First-principles data

r2SCAN+rVV10 run on GaAs(110), with one OH on each top Ga and one H on each top As, etch step *Ga + *OH + HBr(g) → *Ga-Br + H2O(g) (HBr turning OH into H2O), lateral cell area of 1.35 nm² (remark: the surface is metastable, as it has a lower form) finished: zero-point correction to the reaction energy (from the separated reactants to the separated products) = 0.08 eV
ωB97M-V/SMD//B3LYP-D4 run on aqueous cleavage of the Si-H bond of Si(AsH2)(SiH3)(OH)-H (a cluster model of silicon with arsenic) by F⁻, 3 extra explicit H2O, [etchant] = 1 M, associative pathway (remark: this method missed its lab check) finished: gas-phase electronic part of the Gibbs energy barrier at 25 °C = -41.9 kJ/mol, continuum solvation part of the Gibbs energy barrier at 25 °C = 65.6 kJ/mol, zero-point part of the Gibbs energy barrier at 25 °C = 0.8 kJ/mol, thermal enthalpy part of the Gibbs energy barrier at 25 °C = -4.8 kJ/mol, entropic (-TΔS) part of the Gibbs energy barrier at 25 °C = 65.9 kJ/mol
harmonic transition-state theory on rev-vdW-DF2 run on dissociation of IrO(chd)* into IrO* and chd* on Ir(111), chd: 1,3-cyclohexadiene (remark: this method missed its lab check on barriers) finished: log10 of the forward rate constant in s⁻¹ (200 °C) = -2.4, log10 of the forward rate constant in s⁻¹ (300 °C) = 0.2, log10 of the forward rate constant in s⁻¹ (400 °C) = 2.0, log10 of the backward rate constant in s⁻¹ (300 °C, per site at unit coverages) = -6.0
PBEsol + Kubo-Greenwood run on W2N [#141], random substitution of nitrogen by oxygen, 12.0 defects per 100 lattice sites, i.e. 36% of the N sublattice, static lattice, directionally averaged (remark: not checked against measurements) finished: residual resistivity = 41.2 μΩ cm, residual resistivity per defect concentration = 3.4 μΩ cm per % of sites